Compound, Symmetry, System, Method, Remark, Result, lab value
6R-calcium disilicide, -, -, r²SCAN, -, mass density 2.44 g cm⁻³; energy relative to the most stable decomposition products -16 meV/atom; crystal binding energy relative to isolated atoms 4.24 eV atom⁻¹; total density of states (TDOS) at E_F 0.15 per eV per atom, density 2.5 g/cm³ (298 K)
CsSm2CuSe4, Cmcm, (130) surface, r²SCAN, 4f levels left out, ionisation energy 4.30 eV, -